Calculated properties

With hybrid DFT (HSE06), we obtain for CuAgIn2S4 (space group I-4) a ΔH_f of -0.6 eV per atom.
Calculations on BiGaSeO6 (space group P312) with RPA@r²SCAN yield a ΔH_f of -1.3 eV per atom.
Calculations on TaWZr2C4 (space group Pmm2) with DFT (PBEsol) yield a ΔH_f of -0.1 eV per atom.
Calculations on Na3Ag3Sb2 (space group R-3m) with SCAN yield a ΔH_f of -0.3 eV per atom.
With MACE-MPA-0 (machine-learned potential), we obtain for PbZn3TeSSe2 (space group Cm) a ΔH_f of -0.5 eV per atom.
Calculations on Mo2Sn3Pb (space group Fmm2) with r²SCAN+SOC yield a ΔH_f of 0.2 eV per atom.
With SevenNet-l3i5 (machine-learned potential), we obtain for Mg3Pt2Ag (space group P4/mmm) a ΔH_f of -0.7 eV per atom.
Calculations on Zr2AgAl2 (space group P4/mbm) with hybrid DFT (HSE06) (remark: doubtful: it includes the strain energy of another functional's geometry) yield a ΔH_f of -0.4 eV per atom.
Calculations on TaGaAs (space group P4/nmm) with DFT (r2SCAN) yield a ΔH_f of -0.4 eV per atom.
With DFT (r2SCAN), we obtain for Cd3Ga3Sb3SeS2 (space group Cm) a ΔH_f of -0.5 eV per atom.
Calculations on Rb2ZnSe2 (space group Ibam) with AM05 yield a ΔH_f of -1.0 eV per atom.
With DFT (LDA), we obtain for SiSSe (space group I212121) a ΔH_f of -0.6 eV per atom.
Calculations on RuAuSn4 (space group P4/mmm) with r²SCAN+SOC yield a ΔH_f of -0.1 eV per atom.
With PET-MAD-S 1.6+D3(BJ) (machine-learned potential), we obtain for NaAgF2 (space group R-3m) a ΔH_f of -2.1 eV per atom.
With MS-B86bl, we obtain for LiNO2 (space group Imm2) a ΔH_f of -0.8 eV per atom. Measurements on LiNO2 (phase not stated) find a formation enthalpy of -372.4 kJ/mol (298 K).
Calculations on CsTlZrF6 (space group P312) with DFT (PBEsol) yield a ΔH_f of -3.1 eV per atom.